Calculated properties

formula; space group; system; method; result
trigonal TiSn3SSe7; P3m1; -1.5% biaxial strain in the (0001) plane; HSE06+D3; "lattice constant a 3.674 Å; lattice constant c 25.36 Å; density 5.538 g/cm³; mean distance to the nearest neighbour 2.624 Å; shortest distance from Se to its first shell of neighbours 2.572 Å; longest distance from Se to its first shell of neighbours 2.663 Å"
rhombohedral CdIn2SiO6; R3; R3 order with 38% unlike pairs; SevenNet-0 (machine-learned potential); energy of formation -1.69 eV/atom
BaLa2SnO6; P4/mmm; -; DFT (PBEsol); calculated band gap 0.00 eV
Al3B3N4As2; P3m1; -; rev-vdW-DF2; volume 11.3 Å³/atom